Computed values

RhSbSe4, P replacing Se (next to 1 Rh and 2 Sb) in a sheet, 1 in 24 by r²SCAN => net spin magnetisation per cell 1 μB, maximum atom-resolved spin moment 0.283 μB
Ti3Mo2Cu in P4/mmm, no. 123, neutral Cu-on-Mo antisite, 24-atom cell by r²SCAN => DOS within ~0.4 eV of EF 1.019 states/eV per atom
ordered Sr0.2Ca0.8S in C2/m, no. 12 by PBEsol => cell volume per atom 23.2 Å³/atom
LaPdGa in P-62m, no. 189, (10-10) slab, 6.2 Å film by r²SCAN => mean NN distance 2.742 angstrom, film thickness (nucleus to nucleus) 4.975 angstrom, shortest nearest-neighbor distance 2.643 angstrom